Simulation summary

Calculations on a surface Zr atom (bonded to 6 O, and to F and C of the adsorbate; 1.2 Å below the adsorbate-free surface's top heavy atom) beside reacted hexafluorobutadiene (split into C4F4 (on O and Zr) and 2 × F (on Zr)) on bare, unpassivated (-111) surface of the monoclinic polymorph of ZrO2 (coverage 0.75 per nm²) with r2SCAN ΔSCF on r2SCAN+rVV10 geometries (remark: its lab check passed, but had no case like this; other products may be lower; less sure for a transition metal in a compound) yield a Zr 3d5/2 chemical shift referenced to the substrate's own Zr 3d5/2 line of 0.03 eV, an initial-state component of the Zr 3d5/2 binding energy shift with respect to the substrate line of -0.01 eV and a Zr 3d5/2 final-state shift vs. the substrate line of 0.04 eV.
Calculations on a Zr atom (in C16H42N4Zr; bonded to 4 N, and to O of the surface) of reacted Zr(NEt2)4 (turned into C16H42N4Zr (with H2 from the slab, on O)) on (101) face of alpha-cristobalite SiO2 carrying 4.9 hydroxyls per square nanometre as single silanols (coverage 0.61 per nm²) with HSE06 ΔSCF on r2SCAN+rVV10 geometries (remark: not checked against measurements; other products may be lower; less sure for a transition metal in a compound) yield a core-level Zr 3d5/2 binding-energy shift (relative to Zr bonded to 4 N in gaseous Zr(NEt2)4) of 1.91 eV.